DFT results

According to PBEsol, CaCu4O6Pb in P21/m has a heat of formation of -1.04 eV atom⁻¹.
According to SevenNet-0 (machine-learned potential), Ag2Mo2O7 in P-1 has an incompressibility of 38 GPa.
At the PBEsol level, BrCl3GaNa in Cm (Cm order with 50% unlike pairs) shows a volume of 29.3 Å3/atom.
At the PBEsol level, Co4Sb3Sc8Sn in Cm shows a D(E) averaged from about 0.4 eV below to about 0.4 eV above EF of 0.495 states/eV per atom.
According to r²SCAN, Y3Sc3AsTe5 in Cm has a volume of 26.9 Å3/atom.
At the PET-OMat-S (machine-learned potential) level, F6TlW in R-3 shows a volume of 25.7 Å3/atom.
At the r2SCAN+D3(BJ) level, AlCuTe2 in Pm (remark: without LO-TO splitting) shows a highest phonon wavenumber at q = 0 (without LO–TO splitting) of 354 cm⁻¹.
At the LDA level, AlInN5Sc3 in R3m shows a hole conductivity effective mass (directional harmonic mean) of 0.608 m0.
At the MS2 level, Zr3HfCN3 in P4/mmm shows a volume of 12.0 Å3/atom.
At the OFR2 level, HfWMn4 in F-43m (remark: doubtful: the average over energy may be far from the value at the Fermi level itself, and can even change the other way) shows a D(E) averaged from about 0.2 eV below to about 0.2 eV above EF of 1.556 states/eV per atom.
According to MACE-MPA-0 (machine-learned potential), C2HfV2 in Immm has a Hill shear modulus of 126.7 GPa, a Hill-averaged Young's modulus of 314.0 GPa, a Poisson's ratio (Hill) of 0.239, a longitudinal wave speed cL in a polycrystal of 6.630 km/s, a polycrystalline shear wave velocity of 3.882 km/s and a Debye temperature from elastic constants of 559.3 K.
At the PBEsol level, CrCu4 in I4/m shows a D(E) averaged from about 0.2 eV below to about 0.2 eV above EF of 0.586 states/eV per atom, a spin polarisation near the Fermi level of 38.67 % and a max. atomic spin moment ms of 2.888 Bohr magnetons.
At the HSEsol level, Sn2ZrS4Te2 in P-3m1 (at 4 GPa) shows a D(E) averaged from about 0.2 eV below to about 0.2 eV above EF of 0.186 states/eV per atom.
At the B1WC level, C6H4N2O in P21/c (at 1 GPa) shows a calculated minimum direct band gap of 3.571 eV.
According to PBEsol, AlLa4NO8Si in P21/c has an effective mass of electrons of 0.62 m0.
According to HSE06, Cs3KO6Rb2 in Imm2 (+2.4% biaxial strain in the (001) plane, other dimensions held) has a calculated energy band gap of 3.02 eV.
According to MS-B86bl, CrMoV2 in P4/mmm (on the lattice of V2CrMn) has a magnetic moment of 0.00 Bohr magnetons per atom.
According to r²SCAN, SrPdAl2 in P21/m has a D(E) averaged from about 0.4 eV below to about 0.4 eV above EF of 0.437 states/eV per atom, a Hill shear modulus of 34.71 GPa, a Hill-averaged Young's modulus of 86.42 GPa, a Poisson's ratio (Hill) of 0.245, a longitudinal wave speed cL in a polycrystal of 4.742 km/s and a polycrystalline shear wave velocity of 2.756 km/s.
According to r²SCAN, BrCa2N2 in C2/c has a crystallographic density Dx of 3.447 g/cm³, a mean nearest-neighbor separation of 2.029 Å, a unit-cell edge length a of 14.39 Å, a b of 3.963 Å, a c-axis lattice parameter of 6.507 Å and an angle between the a and c axes of the conventional cell of 102.5 degrees.
At the HSE06 level, Ni5RuSi6 in Pmm2 shows a volume of 11.6 Å3/atom.
According to MS2, HgO6Sn2Zn3 in P4mm has a D(E) averaged from about 0.4 eV below to about 0.4 eV above EF of 0.192 states/eV per atom.
At the HSE06 level, Al2Ga2InSb5 in Cc shows a volume of 30.2 Å3/atom.
According to PBEsol, KLaO6Ti2 in Fm-3m has a Hill shear modulus of 113.3 GPa, a Hill-averaged Young's modulus of 284.2 GPa, a total energy with respect to the Amm2 structure of 55.57 meV/atom, a Poisson's ratio (Hill) of 0.255 and a longitudinal wave speed cL in a polycrystal of 8.111 km/s.
According to HSE06, Ge5Se8Sn3 in P1 (remark: doubtful: the k-points may have missed a band edge, or a crossing of bands) has a calculated energy band gap of 1.29 eV.